With r2SCAN+rVV10, we obtain for a (010)-oriented surface of CaTa2O5(OH)2 [Amm2] an ionization potential of 6.4 eV. Calculations on the (010) surface of Rb2TiO3 [Cmce] with DFT (r2SCAN) yield an ionization potential of 4.0 eV. Calculations on a (10-1)-oriented surface of GeMo2O5 [C2/c] with r2SCAN+U yield an ionization potential of 5.2 eV. With r2SCAN+rVV10, we obtain for a (100)-oriented surface of KScGeO4 [Pnma] an ionization potential of 4.2 eV. With DFT (r2SCAN), we obtain for a (130)-oriented surface of BeAl2SiO6 [Cmce] an ionization potential of 6.1 eV. With DFT (r2SCAN), we obtain for a (100)-oriented surface of CaCdBe(SO4)F4 [I-4m2] an ionization potential of 8.1 eV. With r2SCAN+rVV10, we obtain for a (101)-oriented surface of Sc3Ge6SbTe12 [P-1] an ionization potential of 4.7 eV. Calculations on a (011)-oriented surface of Al3BC [Pnma] with DFT (r2SCAN) yield an ionization potential of 3.9 eV.